[HISS] V_O near the interface of HfO2/SiO2 on Si0.75Ge0.25(001) pseudomorphically strained to Si, 2.5 Å deep in a-SiO2 from interface 1 (top (001) surface of Si0.75Ge0.25), 2-fold Si-coordinated site (remark: one site in one model; one charge is only metastable; the same calculation in HSE06 missed its lab check): Fermi level position above the Si0.75Ge0.25 VBM where the stable charge state changes between +2 and +1 = -0.11 eV, Fermi level position above the Si0.75Ge0.25 VBM where the stable charge state changes between +2 and 0 = -1.13 eV, Fermi level position above the Si0.75Ge0.25 VBM where the stable charge state changes between +1 and 0 = -2.15 eV
[TASK] S on Si's site near the interface of SiO2 on Si0.75Ge0.25(001) strained to Si, 3.9 Å into the Si0.75Ge0.25 from interface 1 (remark: one site in one model; the same calculation in HSE06 missed its lab check): Fermi level position above the Si0.75Ge0.25 VBM where the stable charge state changes between +1 and 0 = 0.33 eV